According to r²SCAN, the point defect Alᵢ in CoAl₄ in Cmmm has a binding energy (BE) of one additional Al atom of -0.52 eV, a voltage for inserting one aluminum atom of -0.17 V, a relaxation volume of one Al interstitial of 7.1 Å^3 and a net spin moment change of the simulation cell after inserting one aluminum atom of 0.00 μB.
According to r²SCAN, interstitial Al in BaSrO2 in R-3m (remark: may include the filling of a band) has a binding energy (BE) of one additional Al atom of -2.71 eV and a voltage for inserting one aluminum atom of -0.90 V.
At the GGA-PBEsol level, interstitial Al in SrNb4O6 in P4/mmm (remark: with one Nb atom pushed out of its site) shows a binding energy (BE) of one additional Al atom of -1.92 eV, a voltage for inserting one aluminum atom of -0.64 V and a relaxation volume of one Al interstitial of 2.9 Å^3.
According to r²SCAN, the point defect Alᵢ in Zn₂SiO₄-IV (remark: with one Zn atom pushed out of its site, may include the filling of a band, with the framework broken) has a binding energy (BE) of one additional Al atom of -1.24 eV.
At the r²SCAN level, interstitial Al in Mg3MoO6 in R3 shows a binding energy (BE) of one additional Al atom of 2.15 eV, a voltage for inserting one aluminum atom of 0.72 V, a relaxation volume of one Al interstitial of 9.2 Å^3 and a net spin moment change of the simulation cell after inserting one aluminum atom of 3 μB.
At the r²SCAN level, the point defect Alᵢ in Fe₂Pd in Fd3̄m (remark: sensitive to the k-mesh) shows a binding energy (BE) of one additional Al atom of -1.89 eV and a voltage for inserting one aluminum atom of -0.63 V.
At the r²SCAN level, the point defect Alᵢ in VMo₂C₂ in R3̄m shows a binding energy (BE) of one additional Al atom of -4.37 eV, a voltage for inserting one aluminum atom of -1.46 V, a relaxation volume of one Al interstitial of 19.0 Å^3 and a net spin moment change of the simulation cell after inserting one aluminum atom of 0.00 μB.
According to r2SCAN+U, the point defect Alᵢ in Ba₂NiUO₆ in Fm3̄m (remark: with the framework broken) has a binding energy (BE) of one additional Al atom of 1.34 eV.